Computed values

Calculations on Mg diffusion in the fcc Rh matrix, away from grain boundaries with r²SCAN (remark: this method missed its lab check) yield an activation energy including any defect formation of 3.59 eV.
With RPBE+D4, we obtain for Cl diffusion in the Ir bulk (remark: the same calculation in r2SCAN missed its lab check) an activation energy including any defect formation of 4.20 eV.
With RPBE, we obtain for Ti diffusion along the (11-22)[1-100] symmetric tilt grain boundary in hcp Ru (remark: the same calculation in r2SCAN missed its lab check) an activation energy including any defect formation (along [1-100]) of 3.88 eV, an activation energy including any defect formation (along [11-2-3]) of 3.32 eV, an activation energy in the easiest direction minus the bulk's of -1.40 eV and an activation energy in the easiest direction minus the bulk's, plus the segregation energy of -1.68 eV.
Calculations on Si diffusion along the coincidence interface of Rh(111) with Ti-terminated TiN(111) (matched at 16:13 surface cells, rotated by 13.9°, TiN strained by -0.4% and -0.4%) with RPBE (remark: the same calculation in r2SCAN missed its lab check; an idealized interface) yield an activation energy including any defect formation (along [-101]) of 2.34 eV, an activation energy including any defect formation (along [1-21]) of 2.34 eV, an activation energy in the easiest direction minus the bulk's of -0.28 eV and an activation energy in the easiest direction minus the bulk's, plus the segregation energy of -0.27 eV.
Calculations on hydrogen diffusion along the [001]-tilt Σ13 (510) symmetric grain boundary in bcc Mo with r²SCAN (remark: this method missed its lab check) yield an activation energy including any defect formation (along [001]) of 0.33 eV, an activation energy including any defect formation (along [1-50]) of 1.19 eV, an activation energy in the easiest direction minus the bulk's of 0.16 eV and an activation energy in the easiest direction minus the bulk's, plus the segregation energy of -0.84 eV.